Simulation summary

Compound, Symmetry, Theory, Result
Mg3ZnTe4, P-43m, r2SCAN+rVV10, density 4.20 g/cm³; energy above competing phases 15 meV/atom; cohesive energy 3.03 eV/atom
Mg23Zn8FeTe32, P-42m, r2SCAN+rVV10, volume 31.9 Å³/atom